| Formula | Symmetry | Case | Functional | Remark | Result |
|---|---|---|---|---|---|
| InGaZnO₄ (IGZO) | P2/m, no. 10 | N–vacancy complex (N_O–V_O), q = 0, S = 1/2, roughly C1 symmetry, O position (first shell 2 Ga + 2 Zn, d_avg = 1.99 Å) plus O position (first shell 2 Ga + 2 Zn, d_avg = 2.03 Å), row-type Ga/Zn arrangement | HSE06 hybrid DFT | this charge is never the stable one | net spin on all the Ga atoms 0.33 electrons; net spin on all the In atoms 0.02 electrons; net spin on all the N atoms 0.06 electrons; net spin on all the O atoms 0.35 electrons; net spin on all the Zn atoms 0.24 electrons |
| GaN (gallium(III) nitride) | - | Si–vacancy complex (Si_Ga–V_Ga), charge state 0, total spin 1, approximate point group C1 | DD-PBE0 on HSE06 geometries | the ground state is unsure | net spin on all the Ga atoms -0.02 electrons; net spin on all the N atoms 2.02 electrons; net spin on all the Si atoms 0.00 electrons |
| β-gallia | - | Mg atom occupying a Ga lattice site, +1 charge state, total spin 1, Ga site with 6 bonds to O averaging 2.00 Å, approximate point group C1 | HSE06 hybrid DFT | - | net spin on all the Ga atoms -0.04 electrons; net spin on all the Mg atoms -0.01 electrons; net spin on all the O atoms 2.05 electrons |